{"compound": "Sc3VO6", "space_group": "R3", "method": "MS-B86bl", "magnetic moment [μB/atom]": 0.20}
{"compound": "Sr2VSe4", "space_group": "I4/mmm", "method": "LDA", "magnetic moment [μB/atom]": 0.16}
{"compound": "Fe10CoNi", "space_group": "P-1", "method": "r2SCAN", "magnetic moment [μB/atom]": 2.47}
{"compound": "Co4Pt5Cd", "space_group": "P4/mmm", "system": "on the lattice of Co4Pt5Zn", "method": "r2SCAN", "magnetic moment [μB/atom]": 0.99}